PBE0-D3(BJ)//ωB97X-D3(BJ) gives the reactant complex of the gas-phase oxidative addition Rh(C2H4)(acac) + Si2H6 → Rh(C2H4)(SiH3)2(acac) (singlet; acac: acetylacetonate) (remark: not checked against measurements) a ΔH_298 with respect to the isolated reactants of -172.9 kJ/mol. HSE06 on r2SCAN geometries predicts that an O atom (bonded to 3 Ga; 2.42 Å from the defect) at interstitial H (charge +1; as a hydroxyl; nearest metals Ga at 2.5 Å, Ga at 2.6 Å, Ga at 2.9 Å, Ga at 3.0 Å and Ga at 3.3 Å) in amorphous Ga2O3 (remark: such values missed their lab check; a learned potential made the glass) has a ¹⁷O quadrupolar coupling constant C_Q of 5.49 MHz. transition-state theory on rev-vdW-DF2//r2SCAN+rVV10 predicts that the reaction O-H* + RuCp2 → O-Ru(C5H5)* + CpH (RuCp2 = bis(cyclopentadienyl)ruthenium) at a full inhibitor layer of (dimethylamino)trimethylsilane (bound by SiMe3(NMe2) + H* → SiC3H9* + C2H7N; 0.7 per nm²) on methylated amorphous SiO2 with 2.8 × 10¹⁴ Si-CH3/cm² and 1.4 × 10¹⁴ OH/cm² (SiOCH model) (surface cell area 1.45 nm², p = 10 Pa) (remark: not checked against measurements; one patch of a glass that a learned potential made; the slab may have a lower form; with estimated vibrations) has an E_a(from adsorbed state, 250 °C) in the Arrhenius rate law of 2.35 eV, a log10 k_fwd (k_fwd in s⁻¹, adsorbed reactant) at 250 °C of -10.6, a log10 of the reverse rate constant in s⁻¹ at 250 °C of 6.9, an E_a,des of the gaseous product at 250 °C (Arrhenius) of 1.35 eV, a common logarithm of k_des in s⁻¹ for the volatile product at 250 °C of 5.5 and a log10 of the reaction probability per surface collision at 250 °C of -24.0. r2SCAN with semicore states gives an In atom (bonded to 6 O at 2.11 to 2.27 Å) in amorphous InGaZnO4 (cooled at 270 K/ps) (defect-free, quenched sample 1) (remark: such values missed their lab check, which had only other elements; a learned potential made the glass) a ¹¹⁵In C_Q of 302 MHz. HSE06 on r2SCAN geometries gives an H atom (neighbours Ga at 1.62 Å (which has 3 O), Zn at 1.93 Å (3 O); nearest O at 2.77 and 2.92 Å) at an O vacancy holding one H (charge 0; as H on metal; the missing O was bonded to 2 Ga and 1 Zn; nearest metals Zn at 1.8 Å, Ga at 1.9 Å, Ga at 2.1 Å, Zn at 3.4 Å and Ga at 3.5 Å) in amorphous gallium zinc oxide with an atomic Ga:Zn ratio of 1:1 (remark: not checked against measurements; a learned potential made the glass; this form is never the stable one in HSE06) an isotropic part of the ¹H hyperfine tensor of 61.8 MHz, an A_min(¹H) (hyperfine principal value of smallest magnitude) of 53.5 MHz, an intermediate-magnitude principal value of the ¹H hyperfine tensor of 55.8 MHz and a largest-magnitude eigenvalue of the ¹H hyperfine matrix of 76.2 MHz. ωB97X-D3(BJ) gives gaseous RhI(CO)2 a dipole moment μ of 3.03 D. HSE06 on r2SCAN geometries gives an O atom (bonded to 1 In and 3 Zn; 3.13 Å from the defect) at interstitial H (charge -1; as H on metal; nearest metals Zn at 1.7 Å, In at 1.9 Å, Zn at 2.6 Å, Zn at 2.8 Å and Zn at 3.2 Å) in amorphous indium zinc oxide with an atomic In:Zn ratio of 1:3 (remark: such values missed their lab check; a learned potential made the glass; usually not the lowest form at this charge; the sign means little, as η is near 1) a ¹⁷O quadrupolar coupling constant C_Q of 1.50 MHz. rev-vdW-DF2 gives CCHCH(C)O* dissociation into CCHCHO* and C* on Ir(111) a breaking C–C bond length in the transition state of 1.92 Å, a TS imaginary mode frequency with a frozen slab (absolute value) of 368 cm⁻¹, a Q_ads^TS (Bader, net) of -0.96 e and a ZPE correction to the forward barrier of -0.05 eV. r2SCAN ΔSCF on r2SCAN+rVV10 geometries gives a surface Si atom (bonded to H, Si and Ge, and to O of the adsorbate; level with the adsorbate-free surface's top heavy atom) beside reacted AlMe2(OiPr) (inserted into a surface Ge-Si bond) on (2×1)-reconstructed Si0.5Ge0.5(100) with each dimer atom capped by a single H (at a coverage of 0.82/nm²) (remark: its lab check passed, but had no case like this; one random arrangement of the alloy; other products may be lower) a BE(Si 2p3/2) relative to E_vac of the surface prior to adsorption (single-line experimental calibration) of 105.30 eV, a Si 2p3/2 binding energy shift relative to the substrate peak of 1.34 eV, an initial-state component of the Si 2p3/2 binding energy shift with respect to the substrate line of 0.81 eV and a relaxation contribution to the Si 2p3/2 chemical shift with respect to the substrate peak of 0.53 eV. r2SCAN-D4//ωB97X-D3(BJ) predicts that the unimolecular decomposition of ZnCl(OH)(g) to Zn(OH)(g) and Cl(g) (remark: not checked against measurements) has a ΔE_diss(0 K) of 4.45 eV. r2SCAN-D4//ωB97X-D3(BJ) predicts that the gas-phase protolysis AlH(CH3)2 + HCOOH → AlH(HCOO)(CH3) + CH4 has an enthalpy change of the reaction at 298 K of -216.5 kJ/mol. RPBE predicts that AuAl2 [Fm-3m] (fluorite-type structure, in tension along [100], other stresses relaxed) (remark: the same calculation in r2SCAN missed its lab check; in r2SCAN an instability sets in before the peak) has an ideal strength in tension (first peak of the true stress vs. strain curve) of 15.7 GPa.